Crystal & Space group & Case & Functional & Result \\
\hline
Sn$_2$Rh$_3$Y & P6mm, #183 & neutral Sn-site vacancy (VSn), cell size N$_{atoms}$ = 36 & DFT-PBEsol & density of electronic states g(E) within roughly 0.4 eV on either side of the Fermi level 0.464 states/eV per atom \\
CdPb$_2$SSe$_2$ & Imm2, #44 & - & DFT-r2SCAN & a-axis length 4.169 Å; lattice parameter b 6.017 Å; lattice parameter c 12.59 Å; density 7.537 g/cm3; average distance from each atom to its closest neighbor 2.884 Å; minimum interatomic distance 2.742 Å \\